Calculated properties

Q: What does PBEsol on HSE06 geometries give for the In(Ga)–v(N) center in GaN (charge +2, spin 1/2, about Cs symmetry, nucleus: Ga with 4 N at 1.94 to 1.95 Å, 3.29 Å from the atom with the most spin, mean of 2 alike) (remark: the sign means little, as η is near 1)?
A: The nuclear quadrupole coupling constant (NQCC) of gallium-69 is 5.31 MHz.